DFT results

amorphous InGaZnO4, Ga atom (neighbours O at 1.81, 1.84, 1.85 and 1.89 Å; nearest metal Ga at 2.92 Å; 4.47 Å from the defect) at an O vacancy (charge +1; the missing O was bonded to 1 Ga and 2 Zn; nearest metals Zn at 1.8 Å, Ga at 1.8 Å, Zn at 2.3 Å, Zn at 2.6 Å and Zn at 3.2 Å) | HSE06 on r2SCAN geometries (remark: a learned potential made the glass; it may ionize in a larger cell; this form is never the stable one in HSE06) | net s spin on the atom (in its PAW sphere) 0.005 electrons | net p spin on the atom (in its PAW sphere) 0.005 electrons | net d spin on the atom (in its PAW sphere) 0.001 electrons